Computed values

ZnS (P3m1) (+1.6% uniaxial strain along [1-100]) was studied in PET-OMat-S (machine-learned potential), where its strain energy per atom equals 1.546 meV atom⁻¹ and its stress along the uniaxial loading direction (positive for tension) equals 1.513 GPa.
TaNbMo2Ni12 (Pmm2, no. 25) (-2.25% (001) biaxial strain, out-of-plane dimension fixed) was studied in MACE-MPA-0 (machine-learned potential), where its strain energy per atom equals 20.76 meV atom⁻¹ and its ⟨σ_∥⟩ (tension positive) equals -12.92 GPa.
Within PBEsol+D3(BJ), Li5NCl2 (R-3m) (+1.5% uniaxial strain along [1-100]) is found to have a strain energy per atom of 0.621 meV atom⁻¹ and a stress along the uniaxial loading direction (positive for tension) of 1.281 GPa.
Within PET-OMat-S (machine-learned potential), In2Ga5P7 (R3m) (+1.5% biaxial strain in the (0001) plane) is found to have a strain energy per atom of 4.617 meV atom⁻¹ and a ⟨σ_∥⟩ (tension positive) of 2.153 GPa.
Within PET-OMat-S+D3(BJ) (machine-learned potential), Mo2Se3Te (P3m1) (+0.75% biaxial strain in the (0001) plane) is found to have a strain energy per atom of 1.452 meV atom⁻¹ and a ⟨σ_∥⟩ (tension positive) of 1.472 GPa.
zincblende InSb (F-43m, no. 216) (uniaxial [001] strain of +1%) was studied in PBE+D3(BJ), where its strain energy per atom equals 0.356 meV atom⁻¹ and its stress along the uniaxial loading direction (positive for tension) equals 0.349 GPa.
SiGe (P3m1, no. 156) (uniaxial [11-20] strain of +1.2%) was studied in PET-OMat-S (machine-learned potential), where its strain energy per atom equals 1.195 meV atom⁻¹ and its stress along the uniaxial loading direction (positive for tension) equals 1.494 GPa.
Within SevenNet-0 (machine-learned potential), Mg4Zn4S5Se3 (R3m, no. 160) (-3% (0001) biaxial strain, out-of-plane dimension fixed) is found to have a strain energy per atom of 18.19 meV atom⁻¹ and a ⟨σ_∥⟩ (tension positive) of -4.486 GPa.
MgO (P4_2/mnm, no. 136) (uniaxial [001] strain of +1%) was studied in rigid-ion Morse (force field), where its strain energy per atom equals 0.261 meV atom⁻¹ and its stress along the uniaxial loading direction (positive for tension) equals 0.661 GPa.
Within PET-OMat-S (machine-learned potential), V3As2Se3 (P-62m, no. 189) (under +1.5% shear between [0001] and [1-100]) (remark: not the ground state) is found to have a strain energy per atom of 0.183 meV atom⁻¹ and a tangential stress of 0.192 GPa.
CsO (Immm, no. 71) ((100) in-plane biaxial strain of +1%) was studied in GGA-PBEsol, where its strain energy per atom equals 0.484 meV atom⁻¹ and its ⟨σ_∥⟩ (tension positive) equals 0.417 GPa.
PbAlGeH (P3m1) (-1.5% uniaxial strain along [0001]) was studied in LDA, where its strain energy per atom equals 0.414 meV atom⁻¹ and its stress along the uniaxial loading direction (positive for tension) equals -0.684 GPa.